Ge DB backed by three Ge atoms near the Ge(001)/HfO2 interface, 0.4 Å into the Ge from interface 1, the upper (001) face of Ge against HfO2; hybrid DFT (HSE06) (remark: one site in one model; shallow levels aren't counted); most stable defect charge state with the Fermi energy at the top of the germanium valence band 0.00 e; stable charge state with the Fermi level at the conduction band minimum of Ge -1 e